First-principles data

compound; space group; case; theory; result
BaAg2HfSe4; I222, No. 23; -; PBEsol; calculated band gap Eg 0.62 eV
RuRh2; P-3m1; -; WC; average DOS within approximately ±0.4 eV of the Fermi level 1.138 states/eV per atom
Ti2Au2C; R-3m; -; HSE06; calculated band gap Eg 0.00 eV
Mn2Fe5Ni7; P4/mmm, No. 123; -; MACE-MPA-0 (machine-learned potential); E_f -0.03 eV atom⁻¹
SrPdIn4; P2_1/m, No. 11; -; r²SCAN+SOC; average DOS within approximately ±0.4 eV of the Fermi level 0.375 states/eV per atom
MgScAu2Si2; P-6m2, No. 187; -; HSE12s; average DOS within approximately ±0.4 eV of the Fermi level 0.254 states/eV per atom
La4Ir3Ga; Pmm2, No. 25; cobalt dopant on an iridium site (site 2 of 3), 1 in 12; r2SCAN; "length of lattice vector a 4.082 Å; b-axis lattice constant 4.509 Å; lattice parameter c 10.76 Å; doped-site bond distance d_avg, averaged over the 9 nearest neighbours 2.994 Å; relative change in volume per atom -0.674 %"
BaSrMg4Ti4O14; Cm, No. 8; -; HSE06; "mean nearest-neighbor distance dNN(Sr) 2.518 Å; mean nearest-neighbor distance dNN(Ba) 2.687 Å"